First-principles data

Within DD-PBE0 on HSE06 geometries, Ga_Si in 4H-silicon carbide (4H polytype, charge 0, spin 1/2, on the hexagonal site of Si, about C1 symmetry, nucleus: Si with 4 C at 1.85 to 1.89 Å, 1.85 Å from the atom with the most spin) (remark: the isotropic part lacks core polarization) is found to have a ²⁹Si isotropic hf coupling (Axx + Ayy + Azz)/3 of 12.7 MHz and an axial spin-dipolar term b of the ²⁹Si A-tensor (A∥ = a_iso + 2b) of 0.25 MHz.

Within DFT-HSE06, the (In_Si–Si_i) defect complex in diamond cubic silicon (space group Fd-3m) (charge 0, spin 1/2, about Cs symmetry, nucleus: Si with 4 Si at 2.36 to 2.37 Å, 4.72 Å from the atom with the most spin) (remark: probably depends on the cell's size; the isotropic part lacks core polarization) is found to have a ²⁹Si isotropic hf coupling (Axx + Ayy + Azz)/3 of -83.3 MHz and an axial spin-dipolar term b of the ²⁹Si A-tensor (A∥ = a_iso + 2b) of -1.94 MHz.

Fe_i in zinc-blende Si0.5Ge0.5 (an ordered alloy, charge 0, spin 1, about Td symmetry, nucleus: Si with 4 Ge at 2.40 Å, 9.9 Å from the atom with the most spin, mean of 12 alike) was studied in DD-PBE0 on HSE06 geometries (remark: the isotropic part lacks core polarization), where its ²⁹Si isotropic hf coupling (Axx + Ayy + Azz)/3 equals 0.94 MHz and its axial spin-dipolar term b of the ²⁹Si A-tensor (A∥ = a_iso + 2b) equals 0.07 MHz.

N_Si in beta-silicon nitride (space group P63/m) (charge -2, spin 1/2, about C1 symmetry, nucleus: Si with 4 N at 1.72 to 1.77 Å, 2.8 Å from the atom with the most spin) was studied in r2SCAN on HSE06 geometries (remark: the isotropic part lacks core polarization), where its ²⁹Si isotropic hf coupling (Axx + Ayy + Azz)/3 equals -8.58 MHz and its axial spin-dipolar term b of the ²⁹Si A-tensor (A∥ = a_iso + 2b) equals -2.62 MHz.

Within PBEsol on HSE06 geometries, N_i in alpha-quartz silica (charge 0, spin 1/2, about C1 symmetry, nucleus: Si with 4 O at 1.61 Å, 4.23 Å from the atom with the most spin) (remark: the isotropic part lacks core polarization) is found to have a ²⁹Si isotropic hf coupling (Axx + Ayy + Azz)/3 of -0.87 MHz and an axial spin-dipolar term b of the ²⁹Si A-tensor (A∥ = a_iso + 2b) of -0.18 MHz.

Within DD-PBE0 on HSE06 geometries, the (O_N–V_Si) defect complex in disilicon dinitride oxide (space group Cmc21) (charge -2, spin 1/2, about C1 symmetry, nucleus: Si with 2 O at 1.65 to 1.67 Å and 2 N at 1.66 to 1.75 Å, part of the defect, 1.66 Å from the atom with the most spin) (remark: the isotropic part lacks core polarization) is found to have a ²⁹Si isotropic hf coupling (Axx + Ayy + Azz)/3 of 24.2 MHz and an axial spin-dipolar term b of the ²⁹Si A-tensor (A∥ = a_iso + 2b) of -2.63 MHz.